4H-carborundum, Cl–B complex (Cl_{C}–B_{C}), 4H polytype, charge -1, spin 1/2, on the hexagonal site of C and the quasi-cubic site of C, about C1 symmetry, nucleus: C with 4 Si at 1.83 to 1.90 Å, 1.83 Å from the atom with the most spin / r2SCAN on HSE06 geometries (remark: in a test radical the isotropic part was over 25% off the all-electron value) / A_iso(¹³C): 28.6 MHz / anisotropic ¹³C HFC A_aniso (A∥ = A_iso + 2A_aniso): 2.55 MHz